AsSe2 (space group C2, No. 5), H in an interstitial position (H_i), in the growth that favours it most / r2SCAN+rVV10 with HSE06 band edges / E_form at the VBM (q = +1): 0.62 eV / E_form at the VBM (q = 0): 1.67 eV / E_form at the VBM (q = -1): 2.15 eV
Ni3Pd2 (space group R-3m), (01-12) surface, ending in half a plane of Ni over Ni and Pd / r2SCAN / surface energy σ: 1.7 J/m²
hexagonal boron nitride, Zn diffusing interstitially, neutral charge state / RPA+ on HSE06's orbitals (remark: this method missed its lab check) / activation energy for migration in the (0 0 1) plane: 0.08 eV
La3AgSiS7(10-10) surface (space group P63, No. 173), top layer a half-occupied layer of Ag, then S / r2SCAN / surface energy σ: 0.7 J/m²
α-cadmium diphosphide(1 0 0) surface, top layer Cd, then P / r2SCAN / mean in-plane tensile surface stress: -0.1 N/m
antimony phosphate (space group P21/m, No. 11) / r2SCAN+rVV10 / formation energy per atom: -2.1 eV/atom
IGZO (space group P2/m, No. 10), complex formed by F in an interstitial position and a Mg atom occupying a Zn lattice site (F_i–Mg_Zn), an ordered alloy / HSE06 (remark: Mg_Zn–F_i can rearrange into a lower defect) / total magnetic moment in charge state 0: 1 μB / total magnetic moment in charge state -1: 0 μB
Sr3InCrO6 (space group R-3c, No. 167), Cr–In antisite pair, charge: 0 / r2SCAN+U / energy required to interchange two atoms on nearby lattice sites: 1.51 eV
aluminum nitride (space group P42/mnm, No. 136), Cr atom occupying an Al lattice site (CrAl) / r2SCAN with HSE06 band edges / (+1/+2) double donor level above the valence band: 0.54 eV / (+1/+2) double donor level below the conduction band: 4.66 eV / (0/+1) donor level above the valence band: 2.88 eV / (0/+1) donor level below the conduction band: 2.32 eV / (-1/0) acceptor level above the valence band: 3.98 eV / (-1/0) acceptor level below the conduction band: 1.22 eV
Cu2BeSiS4 (space group I-42m, No. 121) / r2SCAN / formation energy relative to the convex hull: 35 meV per atom / E_coh per atom: 4.21 eV/atom / density: 3.66 g/cm^3
AgInSeS (space group Cc, No. 9), vacant Ag site (VAg) / DD-RSH-CAM / (-1/0) acceptor level above the valence band: 0.05 eV / (-1/0) acceptor level below the conduction band: 1.58 eV
zinc-blende boron arsenide, diffusion of B-site Ti via B vacancies, 2- charge state / r2SCAN (remark: In r2SCAN, at the lowest form, the triplet lies only +0.22 eV from the closed shell before it relaxes, and it has a path only in the smaller cell) / E_mig for 3D diffusion: 3.69 eV
polar orthorhombic zirconia, H atom occupying an O lattice site (HO), site 4a at 0.13 0.43 0.36 / r2SCAN with HSE06 band edges (remark: further charges may be stable) / zero-phonon transition energy for hole capture by the q = 0 defect: 4.74 eV / relaxation energy E_rel (hole capture, initial charge 0): 0.80 eV / mean phonon energy of the q → q + 1 hole-capture transition with q = 0: 65 meV / lower bound on the Huang–Rhys factor S for hole capture in charge state 0: 12.4 / classical hole capture barrier from the configuration coordinate diagram (initial charge 0): 4.84 eV / Eem (radiative h⁺ capture, initial charge 0): 3.94 eV
H5As3O10 (space group P-1) / r2SCAN+rVV10 / E_exf per unit area: 35.0 meV/Å^2 / exfoliation energy: 64 meV per atom / interlayer binding energy without relaxation of the isolated layer: 56.4 meV/Å^2 / depth of the monolayer valence band maximum below the vacuum level: 8.03 eV / monolayer electron affinity: 3.52 eV
V6Si5 (space group Ibam, No. 72), neutral vacant vanadium site (Va_V), site 8g at 0 0.31 0.25, V-rich / r2SCAN / E_form: 2.2 eV
Sb2Te3 (space group C2/m), Sb on Te's site, site 4i at 0.43 0 0.14, in the growth that favours it most / r2SCAN+rVV10 with HSE06 band edges (remark: further charges may be stable) / E_form at the VBM (q = +1): 0.35 eV / E_form at the VBM (q = 0): 0.78 eV / E_form at the VBM (q = -1): 1.09 eV
Cs4Mg3H10 (space group Cmce, No. 64), vacant H site (VH), site 8f at 0 0.26 0.35 / r2SCAN with HSE06 band edges / zero-phonon transition energy for hole capture by the q = 0 defect: 2.73 eV / relaxation energy E_rel (hole capture, initial charge 0): 0.82 eV / mean phonon energy of the q → q + 1 hole-capture transition with q = 0: 89 meV / classical hole capture barrier from the configuration coordinate diagram (initial charge 0): 1.13 eV / Eem (radiative h⁺ capture, initial charge 0): 1.92 eV / PL band width W(300 K) for hole capture by the 0 state: 0.66 eV
Ag2MgSiTe4 (space group I-42m), (101) surface, ending in half a plane of Mg over Te / r2SCAN+rVV10 / perpendicular relaxation of the outermost magnesium atoms away from the slab's central plane: -2.44 Å
C7H7MnN7O(0 1 0) surface (space group Cc, No. 9), top layer N, then H, N (out of CN), H (out of CH2), HN (out of CHN), C (out of CHN), CH (out of CH2), C (out of CN), 2 H, C and N, from the bulk band edges / r2SCAN+rVV10 / valence band maximum below the vacuum level: 5.2 eV
In2O3 (space group Ia-3), Cl migration by the interstitial mechanism, bixbyite, charge +1 / r2SCAN / E_mig for 3D diffusion: 1.39 eV
monoclinic hafnium oxide (space group P21/c, No. 14), complex formed by F in an interstitial position and a N atom occupying an O lattice site (F_i–N_O) / HSE06 (remark: N_O–F_i can rearrange into a lower defect) / total magnetic moment in charge state -2: 0 μB
CsTaB2O6 (space group Pmn21, No. 31), Cs self-interstitial (Cs_i), in the growth that favours it most / r2SCAN with HSE06 band edges (remark: further charges may be stable) / formation energy for EF in the middle of the band gap: 0.31 eV
tetragonal triiron boride(1 1 0) surface (space group I-4, No. 82), top layer Fe, then Fe and FeB / r2SCAN / surface energy σ: 2.3 J/m²
TlSe-type In0.5Ga0.5Te / r2SCAN+rVV10 / minimum Ga–Te interatomic distance: 2.65 Å / nearest-neighbour In–In distance: 3.37 Å
wurtsalt ZnZrN2 (space group P3m1, No. 156), H in an interstitial position (H_i) / HSE06 / (-1/+1) transition level above the valence band: 2.37 eV / (-1/+1) transition level below the conduction band: 0.84 eV
Ca(SCN)2 (space group C2/c), Si on N's site, in equilibrium with the phases into which the crystal would decompose / r2SCAN with HSE06 band edges / formation energy for EF in the middle of the band gap: 7.52 eV
ordered ZnGe0.5Si0.5N2 (space group I-4, No. 82), Li atom occupying a Zn lattice site (LiZn), site 2c at 0 0.5 0.25 / HSE06 (remark: further charges may be stable) / (-1/0) acceptor level above the valence band: 0.61 eV / (-1/0) acceptor level below the conduction band: 3.39 eV
VIr2Al8(1 2 3) surface (space group Immm, No. 71), top layer VIr2Al8, then VIr2Al8 / r2SCAN / surface energy σ: 1.7 J/m²
magnesium chloride diammoniate (space group C2/m, No. 12), vacant H site (VH), site 8j at 0.19 0.4 0.86 / DD-RSH-CAM (remark: The perfect crystal gains by a distortion that a defect or a carrier set off in another calculation, so it is probably unstable at 0 K, and these numbers are for the undistorted form) / (0/+1) donor level above the valence band: 2.64 eV / (0/+1) donor level below the conduction band: 6.03 eV / (-1/0) acceptor level above the valence band: 4.99 eV / (-1/0) acceptor level below the conduction band: 3.68 eV
ZrTa2C(1 1 0) surface (space group Cmmm, No. 65), top layer Zr, then Ta / r2SCAN / work function: 3.0 eV
Pd3Zn5(1 1 0) surface (space group Cmmm, No. 65), top layer 2 Zn, then Pd / r2SCAN / work function: 4.1 eV
orthorhombic magnesium silicon nitride (space group Pna21, No. 33), Yb atom occupying a Mg lattice site (YbMg) / HSE06 / (0/+1) donor level above the valence band: 3.04 eV / (0/+1) donor level below the conduction band: 2.49 eV